crystal	space group	case	theory	result
SrNaInHg intermetallic	P4/nmm, #129	-	PW91	density of states within about 0.2 eV of the Fermi level 0.637 states/eV per atom
Al3Ga2N2As3	Cm, #8	-	DFT-PBEsol	density 4.558 g/cm³; mean distance to the nearest neighbour 2.075 Å; lattice constant a 12.23 Å; lattice constant b 3.668 Å; lattice constant c 8.959 Å; β of the conventional cell 120.9 °
CoAgCu2 intermetallic	Pmm2, #25	-	AM05	density of states within about 0.2 eV of the Fermi level 0.895 states/eV per atom; mean Fermi velocity 2.908 10⁵ m/s; spin polarisation near the Fermi level -62.09 %; largest spin moment on one atom 1.513 μB
Fe2CoPd intermetallic	P4/mmm, #123	uniaxial strain ε = +1.6% along [100]	RPBE	volume 13 Å³ per atom